Simulation summary

Compound, Space group, System, Theory, Result
YbGa2Al2, I4/mmm, "(001) surface, ending in half a plane of Al over Ga", DFT (r2SCAN), vertical relaxation of surface aluminum (negative towards the centre of the slab) -0.98 Å
KAu(SO4)2, C2/c, "(010) surface, ending in 2 O over 2 O and 2 O", DFT (r2SCAN), vertical relaxation of surface oxygen (negative towards the centre of the slab) 0.04 Å
BaMnSb₂, I4/mmm, "(105)-oriented surface, top layer a half layer of Sb, then Mn", r2SCAN+rVV10, vertical relaxation of surface antimony (negative towards the centre of the slab) -0.04 Å
RhSbP, P2₁/c, "(100)-oriented surface, top layer Sb, then Rh", DFT (r2SCAN), vertical relaxation of surface antimony (negative towards the centre of the slab) 0.04 Å
Cs₂MnBr₄, Pnma, "(100)-oriented surface, top layer Cs, then 2 Br, Br, Mn and Cs", r2SCAN+U+rVV10, vertical relaxation of surface cesium (negative towards the centre of the slab) -0.03 Å
apatite-type Sr₅(AsO₄)₃F, -, "(101̄1)-oriented surface, top layer a half layer of O, then Sr, O, a half layer of O and SrAsO", DFT (r2SCAN), vertical relaxation of surface oxygen (negative towards the centre of the slab) -0.06 Å
SrPd, Cmcm, "(110) surface, ending in Sr over Pd", DFT (r2SCAN), vertical relaxation of surface strontium (negative towards the centre of the slab) -0.14 Å
Sr₃Sn₂O₇, I4/mmm, "(110)-oriented surface, top layer a half layer of O, then Sr₃Sn₂O₃", DFT (r2SCAN), vertical relaxation of surface oxygen (negative towards the centre of the slab) -0.39 Å
TiSn₂O₄, P4₂/mbc, "(111)-oriented surface, top layer O, then O (out of SnO), Sn (out of SnO) and Sn", DFT (r2SCAN), vertical relaxation of surface oxygen (negative towards the centre of the slab) -0.24 Å
ZnMnSi₂O₆, C2/c, "(010)-oriented surface, top layer Zn (out of ZnO₂), then 2 O (out of ZnO₂) and Mn", r2SCAN+U, vertical relaxation of surface zinc (negative towards the centre of the slab) -0.41 Å
ordered Zr₀.₅Ti₀.₅Te₂, P2/m, "(001)-oriented surface, top layer 2 Te, then ZrTi", r2SCAN+rVV10, vertical relaxation of surface tellurium (negative towards the centre of the slab) 0.02 Å
hafnon (HfSiO₄), -, "(100)-oriented surface, top layer O, then HfSiO₂", DFT (r2SCAN), vertical relaxation of surface oxygen (negative towards the centre of the slab) -0.05 Å
UCoGa₅, P4/mmm, "(112)-oriented surface, top layer 2 Ga, then UCoGa", DFT (r2SCAN), vertical relaxation of surface gallium (negative towards the centre of the slab) 0.02 Å
Nb₆MnRh, Pm3̄, "(110)-oriented surface, top layer a half layer of Nb, then 2 Nb and MnRh", DFT (r2SCAN), vertical relaxation of surface niobium (negative towards the centre of the slab) -0.42 Å
MgHfN₂, I4₁/amd, "(001)-oriented surface, top layer N, then MgHf", DFT (r2SCAN), vertical relaxation of surface nitrogen (negative towards the centre of the slab) 0.02 Å
KNaFeSi₄O₁₀, P1̄, "(010)-oriented surface, top layer O (out of 3 O), then Si, 2 O (out of 3 O) and KO₂", r2SCAN+U, vertical relaxation of surface oxygen (negative towards the centre of the slab) -0.03 Å
Sr3In(BO3)3, R-3, "(31-42) surface, ending in SrO (out of Sr3B3O5) over O, O, Sr2B3O4 (out of Sr3B3O5) and 2 O", DFT (r2SCAN), vertical relaxation of surface oxygen (negative towards the centre of the slab) 0.00 Å; vertical relaxation of surface strontium (negative towards the centre of the slab) -0.21 Å
HfZr5N6, C2/m, "(010) surface, ending in Zr2N2 over HfZrN2", DFT (r2SCAN), vertical relaxation of surface nitrogen (negative towards the centre of the slab) -0.09 Å; vertical relaxation of surface zirconium (negative towards the centre of the slab) -0.13 Å
Y2Ru3Ir, P63/mmc, "(0001) surface, ending in half a plane of Ir over Y", DFT (r2SCAN), vertical relaxation of surface iridium (negative towards the centre of the slab) -0.24 Å
PbSnTe2, R-3m, "(10-11) surface, ending in half a plane of Sn over Te", r2SCAN+rVV10, vertical relaxation of surface tin (negative towards the centre of the slab) -0.37 Å
Hf₈C₄N, R3̄m, "(0001)-oriented surface, top layer a half layer of N, then 4 Hf", DFT (r2SCAN), vertical relaxation of surface nitrogen (negative towards the centre of the slab) -0.32 Å
ordered W₀.₅Mo₀.₅O₂, P1̄, "(011̄)-oriented surface, top layer 2 O, then WMo", DFT (r2SCAN), vertical relaxation of surface oxygen (negative towards the centre of the slab) -0.07 Å
CuC₂N₃, Cmcm, "(110)-oriented surface, top layer N, then 2 C", r2SCAN+rVV10, vertical relaxation of surface nitrogen (negative towards the centre of the slab) 0.05 Å
bcc Au, -, "(211)-oriented surface, top layer a half layer of Au, then Au", DFT (r2SCAN), vertical relaxation of surface gold (negative towards the centre of the slab) -0.42 Å